{"compound": "Hf2Pd2AlBi", "space_group": "I-42d", "system": "holes in the valence band", "method": "HSE06 + spin-orbit coupling", "Seebeck coefficient (1e+18 cm⁻³ doping, 900 K) [μV/K]": -79, "Seebeck coefficient (1e+19 cm⁻³ doping, 900 K) [μV/K]": 204, "Seebeck coefficient (1e+20 cm⁻³ doping, 900 K) [μV/K]": 331, "Seebeck coefficient (1e+21 cm⁻³ doping, 900 K) [μV/K]": 149}
{"compound": "Rb2TeSe2", "space_group": "Cmc2_1", "system": "holes in the valence band", "method": "HSE06 + spin-orbit coupling", "Seebeck coefficient (1e+18 cm⁻³ doping, 900 K) [μV/K]": 713, "Seebeck coefficient (1e+19 cm⁻³ doping, 900 K) [μV/K]": 522, "Seebeck coefficient (1e+20 cm⁻³ doping, 900 K) [μV/K]": 325, "Seebeck coefficient (1e+21 cm⁻³ doping, 900 K) [μV/K]": 137}
{"compound": "Ca2Ag3TaO6", "space_group": "C2/m", "system": "holes in the valence band", "method": "HSE06 + spin-orbit coupling", "Seebeck coefficient (1e+18 cm⁻³ doping, 900 K) [μV/K]": 862, "Seebeck coefficient (1e+19 cm⁻³ doping, 900 K) [μV/K]": 664, "Seebeck coefficient (1e+20 cm⁻³ doping, 900 K) [μV/K]": 465, "Seebeck coefficient (1e+21 cm⁻³ doping, 900 K) [μV/K]": 265}
{"compound": "CoAuS2", "space_group": "R-3m", "system": "holes in the valence band", "method": "r2SCAN + spin-orbit coupling", "remark": "The undoped crystal's own electrons and holes change the coefficient by 10 μV/K or more up to 10¹⁹ per cm³ at 600 K and up to 10²⁰ at 900 K, and the second set's often at heavier doping and lower temperature too. Those values, of which some even have their sign reversed, hang on the gap, and on giving electrons and holes the same relaxation time. r2SCAN usually makes a gap too narrow. HSE06 gives these bands a gap of 1.19 eV", "Seebeck coefficient (1e+18 cm⁻³ doping, 900 K) [μV/K]": -163, "Seebeck coefficient (1e+19 cm⁻³ doping, 900 K) [μV/K]": -36, "Seebeck coefficient (1e+20 cm⁻³ doping, 900 K) [μV/K]": 271, "Seebeck coefficient (1e+21 cm⁻³ doping, 900 K) [μV/K]": 140}
{"compound": "ordered In0.125Ga0.875Sb", "space_group": "F-43m", "system": "holes in the valence band", "method": "r2SCAN + spin-orbit coupling", "remark": "The undoped crystal's own electrons and holes change the coefficient by 10 μV/K or more up to 10¹⁸ per cm³ at 300 K, up to 10¹⁹ at 600 K and up to 10¹⁹ at 900 K, and the second set's often at heavier doping and lower temperature too. Those values, of which some even have their sign reversed, hang on the gap, and on giving electrons and holes the same relaxation time. r2SCAN usually makes a gap too narrow. HSE06 gives these bands a gap of 0.42 eV", "Seebeck coefficient (1e+18 cm⁻³ doping, 900 K) [μV/K]": -88, "Seebeck coefficient (1e+19 cm⁻³ doping, 900 K) [μV/K]": 99, "Seebeck coefficient (1e+20 cm⁻³ doping, 900 K) [μV/K]": 174}
{"compound": "LiBeN", "space_group": "P2_1/c", "system": "CB electrons", "method": "r2SCAN + spin-orbit coupling", "Seebeck coefficient (1e+18 cm⁻³ doping, 900 K) [μV/K]": -573, "Seebeck coefficient (1e+19 cm⁻³ doping, 900 K) [μV/K]": -376, "Seebeck coefficient (1e+20 cm⁻³ doping, 900 K) [μV/K]": -189}
{"compound": "InSiS3", "space_group": "P-31m", "system": "CB electrons", "method": "HSE06 + spin-orbit coupling", "Seebeck coefficient (1e+18 cm⁻³ doping, 900 K) [μV/K]": -471, "Seebeck coefficient (1e+19 cm⁻³ doping, 900 K) [μV/K]": -281, "Seebeck coefficient (1e+20 cm⁻³ doping, 900 K) [μV/K]": -150}
{"compound": "TaVO5", "space_group": "P4/n", "system": "holes in the valence band", "method": "HSE06 + spin-orbit coupling", "Seebeck coefficient (1e+18 cm⁻³ doping, 900 K) [μV/K]": 835, "Seebeck coefficient (1e+19 cm⁻³ doping, 900 K) [μV/K]": 637, "Seebeck coefficient (1e+20 cm⁻³ doping, 900 K) [μV/K]": 439, "Seebeck coefficient (1e+21 cm⁻³ doping, 900 K) [μV/K]": 241}
{"compound": "CdI2-type SiS2", "space_group": "P-3m1", "system": "holes in the valence band", "method": "r2SCAN + spin-orbit coupling", "Seebeck coefficient (1e+18 cm⁻³ doping, 900 K) [μV/K]": 816, "Seebeck coefficient (1e+19 cm⁻³ doping, 900 K) [μV/K]": 619, "Seebeck coefficient (1e+20 cm⁻³ doping, 900 K) [μV/K]": 421, "Seebeck coefficient (1e+21 cm⁻³ doping, 900 K) [μV/K]": 227}
{"compound": "Sb2Te2S", "space_group": "R-3m", "system": "CB electrons", "method": "HSE06 + spin-orbit coupling", "Seebeck coefficient (1e+18 cm⁻³ doping, 900 K) [μV/K]": -73, "Seebeck coefficient (1e+19 cm⁻³ doping, 900 K) [μV/K]": -206, "Seebeck coefficient (1e+20 cm⁻³ doping, 900 K) [μV/K]": -142}
{"compound": "Na2ZnGeO4", "space_group": "Pc", "system": "CB electrons", "method": "HSE06 + spin-orbit coupling", "Seebeck coefficient (1e+18 cm⁻³ doping, 900 K) [μV/K]": -515, "Seebeck coefficient (1e+19 cm⁻³ doping, 900 K) [μV/K]": -319, "Seebeck coefficient (1e+20 cm⁻³ doping, 900 K) [μV/K]": -141}
{"compound": "CaYCuS3", "space_group": "Cmcm", "system": "electrons", "method": "r2SCAN + spin-orbit coupling", "Seebeck coefficient (1e+18 cm⁻³ doping, 900 K) [μV/K]": -619, "Seebeck coefficient (1e+19 cm⁻³ doping, 900 K) [μV/K]": -421, "Seebeck coefficient (1e+20 cm⁻³ doping, 900 K) [μV/K]": -229, "Seebeck coefficient (1e+21 cm⁻³ doping, 900 K) [μV/K]": -77}
{"compound": "chalcopyrite ZnGeSb2", "system": "holes in the valence band", "method": "r2SCAN + spin-orbit coupling", "remark": "The undoped crystal's own electrons and holes change the coefficient by 10 μV/K or more up to 10¹⁸ per cm³ at 300 K, up to 10¹⁹ at 600 K and up to 10²⁰ at 900 K, and the second set's often at heavier doping and lower temperature too. Those values, of which some even have their sign reversed, hang on the gap, and on giving electrons and holes the same relaxation time. r2SCAN usually makes a gap too narrow. HSE06 gives these bands a gap of 0.47 eV", "Seebeck coefficient (1e+18 cm⁻³ doping, 900 K) [μV/K]": -92, "Seebeck coefficient (1e+19 cm⁻³ doping, 900 K) [μV/K]": -26, "Seebeck coefficient (1e+20 cm⁻³ doping, 900 K) [μV/K]": 154}
{"compound": "K3AuSe2", "space_group": "R-3c", "system": "holes", "method": "HSE06 + spin-orbit coupling", "Seebeck coefficient (1e+18 cm⁻³ doping, 900 K) [μV/K]": 797, "Seebeck coefficient (1e+19 cm⁻³ doping, 900 K) [μV/K]": 598, "Seebeck coefficient (1e+20 cm⁻³ doping, 900 K) [μV/K]": 400, "Seebeck coefficient (1e+21 cm⁻³ doping, 900 K) [μV/K]": 200}
{"compound": "TaFeP", "space_group": "Pnma", "system": "CB electrons", "method": "r2SCAN + spin-orbit coupling", "remark": "The undoped crystal's own electrons and holes change the coefficient by 10 μV/K or more up to 10²¹ per cm³ at 300 K, up to 10²¹ at 600 K and up to 10²¹ at 900 K, and the second set's often at heavier doping and lower temperature too. Those values hang on the overlap, and on giving electrons and holes the same relaxation time. r2SCAN can close a real gap. HSE06 gives these bands no gap", "Seebeck coefficient (1e+18 cm⁻³ doping, 900 K) [μV/K]": -3, "Seebeck coefficient (1e+19 cm⁻³ doping, 900 K) [μV/K]": -4, "Seebeck coefficient (1e+20 cm⁻³ doping, 900 K) [μV/K]": -4, "Seebeck coefficient (1e+21 cm⁻³ doping, 900 K) [μV/K]": -6}
{"compound": "HgBeS2", "space_group": "Pna2_1", "system": "holes in the valence band", "method": "r2SCAN + spin-orbit coupling", "Seebeck coefficient (1e+18 cm⁻³ doping, 900 K) [μV/K]": 726, "Seebeck coefficient (1e+19 cm⁻³ doping, 900 K) [μV/K]": 528, "Seebeck coefficient (1e+20 cm⁻³ doping, 900 K) [μV/K]": 333, "Seebeck coefficient (1e+21 cm⁻³ doping, 900 K) [μV/K]": 157}